First-principles data

Q: What does r2SCAN on HSE06 geometries give for the hydrogen interstitial adjacent to the iron interstitial (H_i–Fe_i) in Si (silicon) (charge 0, spin 3/2, about Cs symmetry, nucleus: Fe with 9 Si at 2.39 to 2.88 Å, part of the defect and with the most spin)?
A: The atomic spin population (Voronoi partitioning) is 2.562 electrons.

Q: What does r2SCAN on HSE06 geometries give for substitutional nitrogen on the oxygen site adjacent to substitutional aluminum on the silicon site (N_O–Al_Si) in quartz (silica) (P3221, No. 154) (charge +1, spin 1/2, about C1 symmetry, nucleus: Si with 4 O at 1.58 to 1.73 Å, 2.84 Å from the atom with the most spin)?
A: The atomic spin population (Voronoi partitioning) is 0.004 electrons.

Task: estimate the HSE result for substitutional tantalum on the hafnium site (Ta_Hf) in m-hafnium oxide (charge -1, spin 1, about C1 symmetry, nucleus: Hf with 7 O at 2.04 to 2.26 Å, 3.39 Å from the atom with the most spin).
Answer: atomic spin population (Voronoi partitioning) 0.018 electrons and d-projected spin magnetization within the atom's PAW sphere 0.016 electrons

Q: What does PBEsol on HSE06 geometries give for the hydrogen interstitial adjacent to the silicon vacancy (H_i–V_Si) in zincblende Si0.5Ge0.5 (F-43m, No. 216) (an ordered alloy, charge 0, spin 1/2, about Cs symmetry, nucleus: Ge with 3 Si at 2.39 to 2.40 Å, with the most spin)?
A: The atomic spin population (Voronoi partitioning) is 0.293 electrons.

Task: estimate the r2SCAN on HSE06 geometries result for substitutional carbon on the silicon site adjacent to substitutional carbon on the nitrogen site (C_Si–C_N) in β-silicon nitride (P63/m, No. 176) (charge 0, spin 1/2, on the N site with 3 Si at a mean 1.73 Å, about Cs symmetry, nucleus: C with 1 C at 1.55 Å and 2 Si at 1.86 Å, part of the defect and with the most spin).
Answer: atomic spin population (Voronoi partitioning) 0.746 electrons

Q: What does HSE give for interstitial O in rutile SnO2 (P42/mnm) (charge +1, spin 1/2, about C1 symmetry, nucleus: Sn with 6 O at 2.04 to 2.09 Å, 3.41 Å from the atom with the most spin)?
A: The atomic spin population (Voronoi partitioning) is 0.000 electrons.

Q: What does HSE give for the iron interstitial (Fe_i) in GaN (gallium nitride) (charge +2, spin 2, about Cs symmetry, nucleus: Fe with 3 N at 1.93 to 2.08 Å and 6 Ga at 2.31 to 2.60 Å, part of the defect and with the most spin)?
A: The atomic spin population (Voronoi partitioning) is 3.417 electrons, the s-projected spin magnetization within the atom's PAW sphere is 0.017 electrons, the spin-up minus spin-down p occupation in the atom's PAW sphere is 0.035 electrons and the d-projected spin magnetization within the atom's PAW sphere is 3.330 electrons.

Q: What does r2SCAN on HSE06 geometries give for the silicon vacancy adjacent to substitutional nitrogen on the carbon site (V_Si–N_C) in 4H-silicon carbide (4H polytype, charge 0, spin 3/2, on the hexagonal site of C and the quasi-cubic site of Si, about Cs symmetry, nucleus: C with 4 Si at 1.88 to 1.90 Å, 2.92 Å from the atom with the most spin, mean of 3 alike) (remark: a state with opposed spins is lower; not HSE06's ground state)?
A: The atomic spin population (Voronoi partitioning) is 0.047 electrons.

Task: estimate the PBEsol on HSE06 geometries result for the oxygen vacancy adjacent to substitutional chlorine on the oxygen site (V_O–Cl_O) in m-zirconia (charge -2, spin 1/2, on the O site with 4 Zr at a mean 2.21 Å and the O site with 3 Zr at a mean 2.09 Å, about C1 symmetry, nucleus: Zr with 6 O at 2.08 to 2.28 Å, 3.28 Å from the atom with the most spin).
Answer: atomic spin population (Voronoi partitioning) 0.098 electrons

Q: What does r2SCAN on HSE06 geometries give for C on O's site in HfZrO4 (Pc) (polar orthorhombic phase, Hf and Zr in alternate (001) planes, charge +1, spin 1/2, on the O site with 2 Hf and 2 Zr at a mean 2.19 Å, about C1 symmetry, nucleus: C with 1 O at 1.43 Å, 2 Zr at 2.23 to 2.26 Å and 2 Hf at 2.36 to 2.53 Å, part of the defect and with the most spin) (remark: this charge is never the stable one)?
A: The atomic spin population (Voronoi partitioning) is 0.638 electrons.

Q: What does DD-PBE0 on HSE06 geometries give for a vacancy of Si in HfSiO4 (I41/amd) (charge +1, spin 3/2, about Cs symmetry, nucleus: Si with 4 O at 1.63 Å, 3.69 Å from the atom with the most spin) (remark: this charge is never the stable one; a lower, rearranged state exists; the state is in doubt; the ground state is unsure)?
A: The atomic spin population (Voronoi partitioning) is 0.009 electrons.

Q: What does HSE give for the oxygen vacancy (V_O) in cubic yttrium oxide (charge +1, spin 1/2, about C1 symmetry, nucleus: Y with 5 O at 2.16 to 2.29 Å, 3.71 Å from the atom with the most spin)?
A: The atomic spin population (Voronoi partitioning) is 0.127 electrons, the s-projected spin magnetization within the atom's PAW sphere is 0.005 electrons, the spin-up minus spin-down p occupation in the atom's PAW sphere is 0.026 electrons, the d-projected spin magnetization within the atom's PAW sphere is 0.028 electrons and the atomic f spin population ρf (PAW sphere) is 0.004 electrons.